Computed values

Nb₄AlB (P4/mcc), (101)-oriented surface, film thickness 3.9 Å | hybrid DFT (HSE06) | mean density of states in a window of roughly ±0.2 eV centred on E_F 0.542 states/eV per atom
Sr₂Pd₃AlSi₄ (P-4m2), neutral antisite Si on the Pd sublattice (5-fold site), calculated in a cell of 30 atoms | TM | mean density of states in a window of roughly ±0.4 eV centred on E_F 0.346 states/eV per atom
HfZrPd4In2 (P-6m2), neutral In-on-Pd antisite (next to 3 Hf, 3 In, 4 Pd and 1 Zr), 32-atom cell | DFT-PBEsol | mean density of states in a window of roughly ±0.4 eV centred on E_F 0.545 states/eV per atom
NbRh (Pmma), (100)-oriented surface, film thickness 13.6 Å | hybrid DFT (HSE06) | vacuum work function 4.29 eV
Sc4SbTe3 (I4/mmm), (100) surface, 14.5 Å film | DFT (LDA) | mean density of states in a window of roughly ±0.2 eV centred on E_F 0.659 states/eV per atom
YSc₄In₃N₈ (P2/m), Ca substituting for Sc (site 2 of 2), 1/12 substitution | DFT (r2SCAN) | substitutional energy 3.12 eV
Hf₉In₂Al (P4/mmm), neutral In vacancy, vs. pure elements, 24 atoms/cell | OFR2 (remark: doubtful: it includes the strain energy of another functional's geometry) | energy of formation 3.69 eV
IrPt₆Ag (P4/mmm) | hybrid DFT (HSE06) | computed band gap 0.00 eV
rhombohedral CrI₃, isolated sheet, number of layers: 1 | HSE06+D3(BJ) | maximum local spin moment 3.316 Bohr magnetons
gamma′-GaSe (R-3m), sheet, 1 layer | DFT (LDA) | computed minimum direct band gap 1.868 eV [expt.: bulk GaSe (ε, P-6m2): smallest direct gap 2.13 eV (single crystal, 4.2 K, magneto-optical absorption)]
Mn₂Ru₄SbAs (P4/mmm) | DFT (LDA) (remark: doubtful: it includes the strain energy of another functional's geometry) | E_mix (ref. MnRu₂Sb and MnRu₂As, both Fm-3m) 8.426 meV per atom
Sn₆GeSi₃ (R3m), neutral antisite Sn on the Si sublattice (next to 1 Ge and 3 Si), vs. pure elements, 30 atoms/cell | vdW-DF2 (remark: doubtful: it includes the strain energy of another functional's geometry) | energy of formation -0.03 eV
NbW2 (P21/m) | DFT (r2SCAN) | Debye temperature (elastic) 361.1 K
Mg9Si5 (P63/m), Cd substituting for Mg (4-fold site), 1 in 18 | DFT (r2SCAN) | substitutional energy 0.44 eV
Au₄Ag₃ (Immm) | PET-OMAD-S (machine-learned potential) | B_0 137 GPa
LaPdSi (P6₃/mmc), (11-20)-oriented surface, film thickness 4.2 Å | MS-PBEl (remark: doubtful: it includes the strain energy of another functional's geometry) | surface energy 1.24 J/m2
Sc₂GaBN₄ (P1) | hybrid DFT (HSE06) (remark: doubtful: a reported test of magnetic order or of stability may not show what is said of it) | computed band gap 2.90 eV
Mg₂Pt₆B (Fm-3m), Ag substituting for Mg, 1/8 substitution | DFT-PBEsol | substitutional energy 2.56 eV
NiAl2O4 (I41/amd), Zn substituting for Ni, 1 in 4 | HSEsol | total spin magnetic moment of the cell 6 Bohr magnetons | maximum local spin moment 1.764 Bohr magnetons
Pd₃Te₂ (Ibam), (010)-oriented surface, film thickness 16.4 Å | HSE12 | vacuum work function 4.81 eV
Ag₂CdGeSeTe₃ (Ama2) | PET-OMat-S (machine-learned potential) | V/N 31.7 A^3/atom
ZnSe (Pmmn), (100)-oriented surface, film thickness 6.0 Å | HSE03 | computed band gap 2.67 eV [expt.: bulk ZnSe (cubic, F-43m): band gap 2.6 eV]
FePtCu2 (I-4m2), neutral Fe vacancy, 32-atom cell | r²SCAN+rVV10 | mean density of states in a window of roughly ±0.4 eV centred on E_F 0.502 states/eV per atom | DOS spin polarization near E_F -49.85 % | total spin magnetic moment of the cell 26.11 Bohr magnetons | maximum local spin moment 3.377 Bohr magnetons
Sr₂Rh₃PtGa₄ (P-4m2), Sn substituting for Ga (site 2 of 3), 1/16 substitution | DFT-PBEsol | mean density of states in a window of roughly ±0.4 eV centred on E_F 0.422 states/eV per atom
YCo₂AlC (Cmcm), (100)-oriented surface, film thickness 5.7 Å | DFT (r2SCAN) | mean density of states in a window of roughly ±0.2 eV centred on E_F 0.708 states/eV per atom
AlGaSiO5 (Cmc21) | BEEF-vdW | computed band gap 4.36 eV
In₃Ga₄AlAs₈ (Amm2), neutral In vacancy (site 2 of 3), calculated in a cell of 32 atoms | DFT (LDA) | computed E_LUMO − E_HOMO 0.000 eV
V₂IrC (R3m), (11-20)-oriented surface, film thickness 8.5 Å | DFT-PBEsol | mean density of states in a window of roughly ±0.2 eV centred on E_F 0.860 states/eV per atom
Sn₂SSe (Pmc2₁), isolated sheet, 3 monolayers | rev-vdW-DF2 | computed minimum direct band gap 0.974 eV
Bi₂S₂Se, neutral antisite Bi on the S sublattice in a sheet, calculated in a cell of 35 atoms | DFT-PBEsol (remark: doubtful) | vacuum work function 6.01 eV
PdCu₂Al (F-43m), (110)-oriented surface, film thickness 6.3 Å | vdW-DF-cx (remark: doubtful) | mean density of states in a window of roughly ±0.2 eV centred on E_F 0.438 states/eV per atom
BaSrCuO3 (C2/c) | TM (remark: doubtful: it includes the strain energy of another functional's geometry) | E_mix (ref. Ba₂CuO₃ and Sr₂CuO₃, both Immm) 23.52 meV per atom